LDA run on monoclinic Ge5Si7 (No. 6), carbon at the germanium position (site 1 of 5), sublattice concentration 1/10 finished: calculated energy gap between occupied and unoccupied states = 0.147 eV
GGA-PBEsol run on monoclinic AuBiOSe (No. 4), arsenic at the selenium position (site 1 of 2), sublattice concentration 1/8 finished: calculated energy gap between occupied and unoccupied states = 0.000 eV
BEEF-vdW run on tetragonal MgC2 (No. 136), gold at the magnesium position, doped with 12.5% gold finished: calculated energy gap between occupied and unoccupied states = 0.000 eV
LDA run on triclinic PbSnSe2 (No. 2), arsenic at the selenium position (next to 2 Pb and 4 Sn), sublattice concentration 1/12 finished: calculated energy gap between occupied and unoccupied states = 0.000 eV
GGA-PBEsol run on Ge2Si7C (Imm2), Sn substituting for Ge (next to 2 C and 2 Si), 25% Sn finished: calculated energy gap between occupied and unoccupied states = 0.000 eV
HSE run on BeCdZn2S4 (Cm), Cl substituting for S (site 1 of 8), 1 in 16 finished: calculated energy gap between occupied and unoccupied states = 0.000 eV
HSE run on Cs2Sn2Cl5I (Amm2), Te substituting for Cl (site 1 of 3), 1 in 20 finished: calculated energy gap between occupied and unoccupied states = 0.000 eV
LDA run on monoclinic ordered Sb2Se0.5Te2.5 (No. 8), neutral tellurium-site vacancy (site 1 of 5), calculated in a cell of 30 atoms finished: calculated energy gap between occupied and unoccupied states = 0.125 eV